Al8 Fe4 Tb1 (I4/mmm, No. 139)
functional: r²SCAN
CIELAB lightness L*: 75
CIELAB red-green coordinate a*: 4
yellowness (b*): 1
C*ab: 4

Bi1 Cu1 Pd6 (P4/mmm, No. 123)
functional: r²SCAN
CIELAB lightness L*: 84
CIELAB red-green coordinate a*: 0.00
yellowness (b*): 3
C*ab: 3

Al5 Pd4 Ru1 (P4/mmm, No. 123)
functional: r²SCAN
CIELAB lightness L*: 78
CIELAB red-green coordinate a*: 4
yellowness (b*): 26
C*ab: 26

pyrochlore Bi₂Rh₂O₇
functional: r²SCAN
CIELAB lightness L*: 51
CIELAB red-green coordinate a*: -4
yellowness (b*): -14
C*ab: 15